r2SCAN on a learned potential's geometries gives an extra O atom in amorphous Ta4N5 (mean over cells) (remark: a learned potential made the glass; too high, as those sites weren't relaxed in DFT) a median energy of its other sites above the most stable of 3.36 eV.

r2SCAN on a learned potential's geometries gives one additional O atom incorporated in an amorphous Ti$_{35}$Si$_{22}$N$_{43}$ matrix (mean over cells) (remark: a learned potential made the glass; too high, as those sites weren't relaxed in DFT) a median energy of its other sites above the most stable of 1.97 eV.

r2SCAN on a learned potential's geometries predicts that one additional Cl atom incorporated in an amorphous WSi$_{2}$ matrix (mean over cells) (remark: a learned potential made the glass; too high, as those sites weren't relaxed in DFT) has a median energy of its other sites above the most stable of 3.00 eV.

r2SCAN on a learned potential's geometries gives one additional F atom incorporated in an amorphous Ti$_{35}$Si$_{22}$N$_{43}$ matrix (mean over cells) (remark: a learned potential made the glass; too high, as those sites weren't relaxed in DFT) a median energy of its other sites above the most stable of 2.16 eV.